| crystal | space group | case | method | remark | mean electronic relative permittivity | long-wavelength refractive index (mean over directions) | measured |
|---|---|---|---|---|---|---|---|
| SrSiAsP | I212121 | - | r²SCAN | - | 8.915 | 2.986 | - |
| MgCdZnSeS2 | C2 | - | r²SCAN | - | 5.096 | 2.257 | - |
| lutetium(III) selenide (Lu2Se3) | C2/c | - | GGA-PBEsol | doubtful | 8.285 | 2.878 | - |
| Tl2Ga3P3S3 | Pm | - | GGA-PBEsol | doubtful | 10.15 | 3.186 | - |
| R-niobia | - | -2% uniaxial strain along [001] | SG4 | - | 5.401 | 2.324 | unstrained Nb2O5 (B, C2/c): refractive index = 2.64 (at 632.8 nm) |
| ordered Cd0.25Zn0.75Se0.5S0.25Te0.25 | Cm | - | GGA-PBEsol | doubtful | 7.806 | 2.794 | - |
| ordered Cd0.75Zn0.25Se0.75Te0.25 | Pm | - | EV93 | doubtful | 6.533 | 2.556 | - |
| CsTaOBr3Cl | P1 | - | r²SCAN | - | 3.554 | 1.885 | - |
| Cs2NaLi3F6 | C2 | - | r²SCAN | - | 2.217 | 1.489 | - |
| CsGeTeS2 | P1 | on the lattice of CsSnTeS2 | GGA-PBEsol | doubtful | 6.189 | 2.488 | - |
| Ga7P4As3 | R3m | on the lattice of Al7P4As3 | GGA-PBEsol | doubtful | 12.01 | 3.466 | - |
| KPtO6I | P312 | +1.5% biaxial strain in the (11-20) plane | r2SCAN+D3(BJ) | - | 3.767 | 1.941 | - |